optB86b-vdW gives a neutral gold vacancy defect (next to 1 In and 8 Mg) in Mg3Au2In [#26] (cell size N_atoms = 24) (remark: doubtful) an electronic DOS in a window of about ±0.4 eV centered on the Fermi energy of 0.313 states/eV per atom.

HSE06 hybrid DFT gives a substitutional bismuth impurity at the gold site in Ba2AuS3 [#12] (1 in every 5 substituted) an electronic DOS in a window of about ±0.4 eV centered on the Fermi energy of 0.093 states/eV per atom.

HISS gives LaRh2P2 [#154] an electronic DOS in a window of about ±0.4 eV centered on the Fermi energy of 0.439 states/eV per atom.

DFT (PBEsol) gives a neutral carbon interstitial in WNi2 [#191] (cell size N_atoms = 36) (remark: doubtful) an electronic DOS in a window of about ±0.4 eV centered on the Fermi energy of 0.696 states/eV per atom.

TM predicts that a substitutional iridium impurity at the rhodium site (11-fold site) in TiRh5As [#123] (1 in every 20 substituted) has an electronic DOS in a window of about ±0.4 eV centered on the Fermi energy of 0.781 states/eV per atom.

DFT (PBEsol) predicts that La3YBi2Sb2 [#65] has an electronic DOS in a window of about ±0.4 eV centered on the Fermi energy of 0.197 states/eV per atom and a mixing enthalpy with respect to Cmmm La3YSb4 and Cmmm La3YBi4 of 5.433 meV per atom.

vdW-DF2 gives D022 VAl3 an electronic DOS in a window of about ±0.4 eV centered on the Fermi energy of 0.306 states/eV per atom.

r2SCAN+D3(BJ)-ATM gives Li substituting for Ga in TiMo2GaC2 [P63/mmc] (1 in 8) an electronic DOS in a window of about ±0.4 eV centered on the Fermi energy of 0.388 states/eV per atom.

MS-PBEl gives CaMgLa4S6 [P2/m] an electronic DOS in a window of about ±0.4 eV centered on the Fermi energy of 0.341 states/eV per atom.

WC predicts that a neutral aluminum vacancy defect in In7Al [#225] (cell size N_atoms = 32) (remark: doubtful) has an electronic DOS in a window of about ±0.4 eV centered on the Fermi energy of 0.561 states/eV per atom.

DFT (PBEsol) predicts that a neutral rhodium vacancy defect (site 3 of 3) in Ta2Rh5Ni [#55] (cell size N_atoms = 32) has an electronic DOS in a window of about ±0.4 eV centered on the Fermi energy of 0.664 states/eV per atom.

HISS predicts that a neutral boron interstitial in Ba2Pd3AgSb4 [#115] (cell size N_atoms = 30) has an electronic DOS in a window of about ±0.4 eV centered on the Fermi energy of 0.294 states/eV per atom.

SOGGA predicts that Ag4Cu3 [#107] has an electronic DOS in a window of about ±0.4 eV centered on the Fermi energy of 0.287 states/eV per atom.

HSE06 hybrid DFT predicts that a substitutional tantalum impurity at the tungsten site in WMo9 [#123] (1 in every 4 substituted) has an electronic DOS in a window of about ±0.4 eV centered on the Fermi energy of 0.453 states/eV per atom.

r2SCAN+SOC predicts that a substitutional vanadium impurity at the tantalum site in Ta2PdS6 [#12] (doped with 16.7% vanadium) has an electronic DOS in a window of about ±0.4 eV centered on the Fermi energy of 0.140 states/eV per atom.

HSE06 hybrid DFT gives a neutral tellurium self-interstitial in Ni6AlTe2 [#8] (cell size N_atoms = 36) an electronic DOS in a window of about ±0.4 eV centered on the Fermi energy of 0.381 states/eV per atom.